| compound | symmetry | system | theory | ionization potential [eV] |
|---|---|---|---|---|
| PtGeTe | Pca21 | (010) surface, 12.6 Å film | r²SCAN+rVV10 | 5.15 |
| PbCdSn2Te4 | C2/m | (010) surface, 4.4 Å film | HSE06 hybrid DFT | 5.07 |